GaN, Re dopant on a Ga site (Re_Ga), charge +3, spin 1/2, about Cs symmetry, nucleus: Re with 4 N at 1.86 to 1.88 Å, part of the defect and with the most spin
functional: HSE06
remark: transition-metal guests' couplings missed their lab check; the orbital term is left out, and may be large
anisotropic ¹⁸⁷Re hyperfine constant b (A∥ = a + 2b): -198 MHz